Computed values

C12H28N12O2 (P-1, no. 2); r2SCAN+rVV10 shifted to the HSE06 gap; refractive index at 589 nm (at 37° from a): 1.54; refractive index at 589 nm (at 34° from b): 1.67; refractive index at 589 nm (at 32° from c): 1.94
SrCuAs2O7 (P2_1/c, no. 14); r2SCAN; elastic constant (C46): -13.3 GPa